Computed values

zirconium cobalt carbide ZrCoC [P-62m], (10-10) surface plane, film 20.6 angstroms in thickness; HSE12s; density of states within about 0.2 eV of the Fermi level: 0.177 states/eV per atom; spin polarisation near the Fermi level: 48.48 %; largest spin moment on one atom: 2.212 μB
Sr-Ag-Zn compound SrAg₂Zn₂ [P4/nmm]; optB88-vdW (remark: doubtful: it includes the strain energy of another functional's geometry); formation energy: -0.25 eV/atom
Cu2ZrS3, neutral Cu-on-S antisite (next to 3 Cu and 1 Zr) in a sheet, 36-atom cell; HISS (remark: doubtful); ionization potential: 4.88 eV
BrHHfSe, V_Hf× defect in a sheet, 36-atom supercell; EV93 (remark: doubtful); ionization potential: 5.80 eV
cadmium tin zinc oxide CdSn₆ZnO₈ [Pm], V_O× defect (site 6 of 8), 32-atom supercell; rVV10; density of states within about 0.4 eV of the Fermi level: 0.116 states/eV per atom
Co-Pt-Ni compound Co₄PtNi [Pmm2], (110) surface plane, film 6.2 angstroms in thickness; MACE-MPA-0 (machine-learned potential); surface energy: 1.94 J/m2
HfZrGe2 [R-3m], neutral Hf-on-Zr antisite, 28-atom cell; r2SCAN+SOC; density of states within about 0.4 eV of the Fermi level: 0.211 states/eV per atom
Au4Ag3In2 [C2/m]; DFT-PBEsol; density of states within about 0.4 eV of the Fermi level: 0.298 states/eV per atom
cobalt gallium germanide Co₂GaGe [Fm-3m], V_Ge× defect, 32-atom cell, μ_i = μ_i(pure element); PET-OMat-S (machine-learned potential); formation energy: 0.87 eV
alpha-ditantalum carbide [P-3m1]; DFT-HSE06; density of states within about 0.4 eV of the Fermi level: 0.180 states/eV per atom
vanadium selenide V₅Se₄ [I4/m], Hf_V defect (12-fold site), 1 in every 15 substituted; DFT-PBEsol; lattice constant a: 9.298 Å; lattice constant c: 3.258 Å; mean distance from the doped site to its 12 nearest neighbours: 2.724 Å; change in volume per atom: 2.064 %
barium zinc antimonide BaZn₂Sb₂ [P4/nmm]; DFT-HSE06; computed band gap: 0.00 eV
beryllium cadmium selenide BeCdSe₂ [Pna2₁], (100) surface plane, film 16.8 angstroms in thickness; DFT-r2SCAN; ionization potential: 6.12 eV
Ge₃O₈Sn [Pmmm], N_O defect (site 3 of 4), 1 in every 32 substituted; DFT-PBEsol; net spin moment of the cell: 1 μB; largest spin moment on one atom: 0.585 μB
calcium gallium iodide CaGaI₃ [C2/m]; DFT-PBEsol; bulk modulus: 11 GPa
MoSeTe₃W [Pmm2]; rev-vdW-DF2; computed widest gap near the Fermi level: 0.691 eV; computed gap between filled and empty levels: 0.691 eV